Computed values

| formula | case | functional | remark | result |
|---|---|---|---|---|
| aminated monoclinic HfO2(001), with 3.8 bridging NH2 and 3.8 bridging OH per nm² | reaction N-H* + SiMe3(NMe2) → N-SiMe3* + HNMe2 (first ligand exchange), 1.06 nm² surface cell | r2SCAN+rVV10 | - | Si-N internuclear distance across the new bond in the optimized product structure 1.75 Å |
| W(110): H2* → 2 H* | - | r2SCAN+rVV10//rev-vdW-DF2 | not checked against measurements | energy of reaction with all species adsorbed separately -1.21 eV |